DFT results

We ran DFT (r2SCAN) on ZrGe (space group Cmcm) (spin-orbit: if heavy) and found that its phonon-limited resistivity at 300 K along the best direction in r2SCAN, with any correction for spin-orbit coupling is 23.00 μΩ cm, its ratio of the highest to the lowest resistivity by direction in r2SCAN, with any correction for spin-orbit coupling is 1.20, its phonon-limited resistivity at 77 K by Ziman's formula in r2SCAN, with any correction for spin-orbit coupling is 3.62 μΩ cm, its rise of the phonon-limited resistivity with temperature at 300 K in r2SCAN, with any correction for spin-orbit coupling is 0.368 % per K, its Drude lifetime of the electrons at 300 K is 16.7 fs and its plasma energy in r2SCAN is 3.36 eV.

When Zr2BN (space group Cmcm, No. 63) is calculated with DFT (r2SCAN), the phonon-limited resistivity at 300 K along the best direction in r2SCAN, with any correction for spin-orbit coupling is 25.67 μΩ cm.

We ran DFT (r2SCAN) on DyAl (space group Pm-3m) and found that its phonon-limited resistivity at 300 K along the best direction in r2SCAN, with any correction for spin-orbit coupling is 22.83 μΩ cm.

We ran DFT (r2SCAN) on Ca3InN (space group Pm-3m, No. 221) and found that its phonon-limited resistivity at 300 K along the best direction in r2SCAN, with any correction for spin-orbit coupling is 27.43 μΩ cm.

We ran DFT (r2SCAN) on Er2Mg2Ru (space group I4/mmm, No. 139) and found that its phonon-limited resistivity at 300 K along the best direction in r2SCAN, with any correction for spin-orbit coupling is 9.14 μΩ cm.

When Sc2InS (space group R-3m, No. 166) is calculated with DFT (r2SCAN), the phonon-limited resistivity at 300 K along the best direction in r2SCAN, with any correction for spin-orbit coupling is 25.13 μΩ cm.

We ran DFT (r2SCAN) on Nb3Cu (space group P4/nmm) and found that its phonon-limited resistivity at 300 K along the best direction in r2SCAN, with any correction for spin-orbit coupling is 20.74 μΩ cm.

We ran DFT (r2SCAN) on RhBe2 (space group Fddd) and found that its phonon-limited resistivity at 300 K along the best direction in r2SCAN, with any correction for spin-orbit coupling is 13.98 μΩ cm.